According to PBEsol ΔSCF on r2SCAN+rVV10 geometries, a surface Al atom (bonded to F and 4 O, and to Cl of the adsorbate; 1.7 Å below the adsorbate-free surface's top heavy atom) beside intact adsorbed AlCl3 on amorphous Al2O3 with 7.2 F atoms/nm² (coverage = 0.90/nm2) (remark: its lab check passed, but had no case like this; one small patch, and a learned potential made the glass; the surface is metastable, as it has a lower form; its calibration, in a metal, may not carry over; a bond of the surface opens) has a core-level Al 2p3/2 binding energy (from the vacuum level of the adsorbate-free surface, calibrated to one measured line) of 81.46 eV.